First-principles data

With RPBE//rev-vdW-DF2, we obtain for iodine atom on ruthenium (0001) at a MeCp precoverage of 1.9 per nm² (1.59 nm² cell) (remark: the same calculation in rev-vdW-DF2 missed its lab check on clean surfaces; the clean surface's cell may differ in width) a change in adsorption energy relative to the clean surface (positive = weaker binding) of 0.11 eV. With r²SCAN+rVV10, we obtain for a slab model of the monoclinic Hf<sub>0.5</sub>Zr<sub>0.5</sub>O<sub>2</sub> (-111) surface (P21/c, free-standing, 6 cation layers) (Hf and Zr in alternate planes, bare, doped with 2 Lu for Hf and 1 O vacancy per 44 Å² cell, dopants in the middle layers) (remark: not checked against measurements) an average bond-vector change from doping in the 1-from-surface cation layer, both-face mean of 0.06 Å, an average bond-vector change from doping in the 2-from-surface cation layer, both-face mean of 0.08 Å and an average bond-vector change from doping in the 3-from-surface cation layer, both-face mean of 0.29 Å. Calculations on a surface Hf atom (bonded to 7 O and H; 3.7 Å below the adsorbate-free surface's top heavy atom) beside intact adsorbed AlHMe2 on a-HfO<sub>2</sub> (6.7 OH/nm²) (coverage 0.84 per nm²) with r²SCAN ΔSCF on r²SCAN+rVV10 geometries (remark: its lab check passed, but had no case like this; one small patch, and a learned potential made the glass; its calibration, in a metal, may not carry over; less sure for a transition metal in a compound) yield an E<sub>B</sub>(Hf 4f7/2) (adsorbate-free surface E<sub>vac</sub> = 0, calibrated to one experimental line) of 20.85 eV. Calculations on a C atom (in a molecule with no bond to the surface; bonded to 3 C and Hf; one of 2 alike) of intact adsorbed Hf(MeCp)2Me(OMe) on α-cristobalite SiO<sub>2</sub>(101) with OSiMe3 and OH coverages of 2.4 and 2.4 nm⁻² (coverage 0.61 per nm²) with r²SCAN on r²SCAN+rVV10 geometries (remark: one of several forms of this termination) yield a C Bader charge (ground state) of -0.07 e, a Bader charge of C with the core hole (hole charge included) of -1.25 e, a gain in QTAIM electron population of the adsorbate due to the core hole (exaggerates the charge transfer) of 0.04 and a highest minus lowest initial-state C 1s core-level shift (CLS) among like atoms of 0.11 eV. With r²SCAN molecular dynamics, we obtain for one impact of a neutral 15 eV Ar atom on initially bare Si(100), with buckled dimers (p(2×2)), after adding 10.2 Cl per nm² (incident along the normal, aimed at a point 0.1 Å from the middle of the widest gap between the top atoms, on a line that passes 0.29 Å from Cl 1.1 Å below the top and 0.60 Å from Si 3.0 Å below the top, slab at 0 K, depths below the host's highest atom, negative above it) (remark: one trajectory, not a mean) a potential energy change ΔV at 449.6 fs along the trajectory of 6.63 eV and a potential energy change ΔV at 491.6 fs along the trajectory of 6.63 eV. With r²SCAN, we obtain for a Ga atom (bonded to 6 O at 1.92 to 2.12 Å) in amorphous In-Ga-Zn oxide (In:Ga:Zn = 1:4:1) (defect-free, quenched sample 7) (remark: such values missed their lab check; a learned potential made the glass; the sign means little, as η is near 1) a ⁷¹Ga quadrupole coupling constant (C_Q) of -9.3 MHz and an EFG asymmetry parameter η of 0.96. Calculations on the 18 O atoms (those within 4 Å of the defect) at an O vacancy with one H 3.4 Å away (charge -1; as H on metal; the missing O was bonded to 3 In and 1 Zn; the metals nearest to the vacant site are In at 1.7 Å, In at 2.0 Å, In at 2.4 Å, In at 2.5 Å and Zn at 3.7 Å) in amorphous In-Zn mixed oxide with a molar In-to-Zn ratio of 5:1 with r²SCAN (remark: not checked against measurements; a learned potential made the glass; the structure isn't a minimum in HSE06; it may ionize in a larger cell; metals trap two of the electrons, and in HSE06 such forms are almost never as stable as charge +1; without the cell's charged background, about 0.2 eV higher per unit of positive charge) yield an average initial-state O 1s core-level binding energy shift relative to the same atoms in the defect-free structure of 0.07 eV. With r²SCAN+rVV10, we obtain for Ca/Hf co-doped SrTiO<sub>3</sub> perovskite (1 Ca replacing Sr and 1 Hf replacing Ti per 8 f.u.) (one quasi-random cell, stress-free, space group P1, pseudocubic axes a ≤ b ≤ c) (remark: not checked against measurements; the perovskite cell's tilts and polarity may come from its cation order; the cell is polar, so this may be a frozen ferroelectric's response; omits the quantum motion that keeps real SrTiO3 non-polar; includes local shifts around the defects) an ionic contribution to the polarization based on formal charges of 14.6 μC/cm². With B3LYP-D4/C-PCM, we obtain for the second intermediate in the aqueous cleavage of the Si-O bond of Si(CH2CH2CF3)(OH)2-OSiH3 (a cluster model of a low-k film or a silane's monolayer) by water (helped by H3PO4) (3 further explicit waters, etchant at 1 mol/L, associative path; at this point: adduct) a Si–O distance to the leaving group of 1.826 Å. Calculations on a C atom (bonded to 3 C) of intact adsorbed Ru(EtCp)2 on bare Si0.5Ge0.5(100), with buckled dimers (p(2×2)) (coverage 0.82 per nm²) with r²SCAN on r²SCAN+rVV10 geometries (remark: one random arrangement of the alloy; partly dissociated, with a bond stretched by over 18%) yield a C Bader charge (ground state) of 0.08 e. With PBEsol ΔSCF on r²SCAN+rVV10 geometries, we obtain for a Zr atom (in Cl2Zr; bonded to 2 Cl, and to 3 O of the surface) of the adsorbed product of the step O-H* + O-ZrCl3* → (O)2ZrCl2* + HCl (earlier: ZrCl4 binds at O-H and loses Cl as HCl) on a-InGaZnO<sub>4</sub> (6.9 OH/nm²) (coverage 0.86 per nm²) (remark: its lab check passed, but had no case like this; one small patch, and a learned potential made the glass; the surface is metastable, as it has a lower form; its calibration, in a metal, may not carry over; the product may have lower forms; less sure for a transition metal in a compound) an E<sub>B</sub>(Zr 3d5/2) (adsorbate-free surface E<sub>vac</sub> = 0, calibrated to one experimental line) of 185.54 eV. Calculations on the reaction 5 Sc(MeCp)3(g) + 9/2 SiCl4(g) → Sc5Si3(s) + 15 cyclo[C(CH2)CHCHCHCH](g) + 3/2 SiCl2(g) + 15 HCl(g) with ωB97M(2) with measured sublimation enthalpies and rev-vdW-DF2's formation energy of the solid (remark: the same calculation in ωB97M-V missed its lab check) yield a ΔH_298K for the reaction of 43.90 eV. With harmonic transition-state theory on r²SCAN+rVV10//rev-vdW-DF2, we obtain for the reaction SiH2I2* → SiHI2* + H* on Si-terminated Mo3Si(110) precovered with 17.0 O per nm² (1.35 nm² cell) (remark: the same calculation in rev-vdW-DF2 missed its lab check on clean surfaces' barriers; the layer has a lower arrangement that the search missed; the barrier may be too high, as the path starts above the reactants' lowest state; the saddle has no imaginary mode on a rigid slab; the surface itself rearranges; counts from the reactant's rearranged layer; the top may be too high, as its layer is in a higher form than the reactant's; the search may have missed a lower arrangement of the layer; may include a further rebuilding of the surface; any barrier to entering the layer is left out; the saddle is mainly another motion than the bond's breaking) a log10(s<sub>r</sub>) at 300 °C, with s<sub>r</sub> the reactive sticking coefficient without blocking by the layer of -2.5. Calculations on an O atom (bonded to 2 In and 1 Ga; 3.73 Å from the defect) at two interstitial H from a split H2 (charge 0; as one H on metal and a hydroxyl; the metals nearest to either H are In at 1.9 Å, In at 2.4 Å, Ga at 2.4 Å, In at 2.5 Å and In at 2.9 Å) in amorphous In-Ga mixed oxide with a molar In-to-Ga ratio of 3:1 with r²SCAN (remark: such values missed their lab check; a learned potential made the glass) yield a ¹⁷O C_Q of 4.47 MHz and an EFG asymmetry parameter η of 0.34. With GGA-PBEsol, we obtain for Gd-doped polar orthorhombic HfO<sub>2</sub> (Pca2₁) with Gd on 6.25% of cation sites and charge-compensating vacancies on 1.56% of O sites ((001) film at 0% biaxial strain, one quasi-random Hf30Gd2O63 cell, uniform polarization reversal with oxygen crossing the cation planes, through Pbcm) (remark: not checked against measurements) a polarization switching barrier of 162.5 meV per formula unit, an E<sub>reversed</sub> − E<sub>initial</sub> (dopants fixed in place) of 3.4 meV per formula unit and a half of the polarisation reversal 2P_s along the c-axis of 67.0 μC/cm². With PBE0-D3(BJ)//ωB97X-D3(BJ), we obtain for the reaction of MoOCl<sub>3</sub> with N<sub>2</sub>H<sub>4</sub> to form MoO(NH<sub>2</sub>NH)Cl<sub>2</sub> and HCl in the gas phase (remark: the same calculation in ωB97M-V missed its lab check on transition metals' reaction enthalpies) a Δ<sub>r</sub>H(298 K) of -28.9 kJ/mol.